* Ta₂NbTe₂Se₄ (P3m1): r²SCAN+rVV10 average Bader charge of Ta 1.66 e, average Bader charge of Nb 1.14 e, average Bader charge of Te -0.55 e, average Bader charge of Se -0.84 e